## NaAuO2 (Cmcm)
r²SCAN+rVV10 results
shear modulus G: 19 GPa
elastic modulus (E): 52 GPa

## KNb(BO3)2 (R-3m)
r²SCAN results
shear modulus G: 35 GPa
elastic modulus (E): 91 GPa

## Bi2MnCrO6 (P1)
r²SCAN+U results
computed VBM–CBM gap: 0.7 eV

## ordered PtGe0.5Si0.5Te (P21)
r²SCAN+rVV10 results
density: 10.22 g/cm^3
E_compound − E_competing phases: 23 meV per atom
atomization energy per atom: 4.88 eV/atom

## Li5PO (Pnma)
HSE results
computed VBM–CBM gap: 2.6 eV

## SnNaCsTe5 (I4/mcm)
HSE results
computed minimum direct band gap: 0.99 eV

## sodium manganate (Fd-3m)
r²SCAN results
net magnetic moment μ: 0.1 μB/atom

## Ti4Au2N3 (P-3m1)
r²SCAN results
shear modulus G: 87.9 GPa
elastic modulus (E): 231 GPa

## Li2InIO6 (R3)
GGA-PBE results
density: 4.82 g/cm^3
atomization energy per atom: 3.73 eV/atom

## Sr2OTe (P4/nmm)
HSE results
computed minimum direct band gap: 2.84 eV
density: 4.87 g/cm^3
E_compound − E_competing phases: 0 meV per atom

## calcium bromide (R-3m)
r²SCAN+rVV10 results
computed smallest direct bandgap minus fundamental bandgap of an isolated layer: 0.35 eV
IP of the freestanding monolayer: 7.98 eV
vacuum level difference across the freestanding monolayer: 0.00 eV
computed band gap shift of the free-standing single layer relative to the bulk: 0.63 eV
net magnetic moment per unit area of a freestanding monolayer: 0 μB per nm²

## SnMnNa2S4 (I-4)
r²SCAN results
ΔE_f: -1.0 eV/atom

## potassium hexafluorotantalate (Fm-3m)
an optimally tuned hybrid (PBE-based, with a spin-orbit correction) results
excess of the minimum direct energy gap over E_g as predicted by the optimally tuned hybrid: 0.00 eV

## HfRb2S3 (Cmc21)
GGA-PBE results
ΔE_f: -1.5 eV/atom

## ReCrO4F2 (P1)
r²SCAN+U results
computed VBM–CBM gap: 2.0 eV

## VRbOF3 (P4mm)
r²SCAN+rVV10 results
density: 3.69 g/cm^3
E_compound − E_competing phases: 60 meV per atom
atomization energy per atom: 4.95 eV/atom

## CsCl-type CoFe
GGA-PBE results
net magnetic moment μ: 2.3 μB/atom
lab value: saturation moment per atom = 2.35 μB (CuZn type, 0 K, ordered state)

## Cs2NaP (P63/mmc)
HSE results
computed VBM–CBM gap: 1.1 eV

## FeMn2AgTe4 (P2221)
r²SCAN results
density: 5.35 g/cm^3
atomization energy per atom: 3.21 eV/atom

## Ir3EuP (P4/nmm)
r²SCAN results
density: 14.89 g/cm^3
atomization energy per atom: 6.08 eV/atom
density of states at the Fermi level: 0.799 per eV per atom

## Cs2ClF (P4/mmm)
r²SCAN results
ΔE_f: -2.5 eV/atom

## MgK2F4 (I4/mmm)
r²SCAN results
ΔE_f: -3.4 eV/atom

## defect chalcopyrite HgAl2Se4 (I-4)
GW (G0W0@r²SCAN) results
computed VBM–CBM gap: 2.9 eV

## Co2ZnCs2S4 (P42/nnm)
r²SCAN results
maximum on-site magnetic moment: 2.29 Bohr magnetons
saturation magnetization: 0.00 T
energy change from FM to the most stable non-FM ordering: -97 meV per magnetic atom